Computed values

Crystal & Space group & Method & Lowest zone-center optical phonon frequency (negative if imaginary) [cm-1] \\
\hline
dicesium zinc tetraiodide & #11 & PBEsol & 15.00 \\